Calculated properties

Calculations on Ni migration by the vacancy mechanism in Ag [Fm-3m] (on Ag's site, paired with a vacancy of Ag) with optB86b-vdW on r2SCAN geometries yield a magnetic moment of Ni at the transition state of 0.14 μB.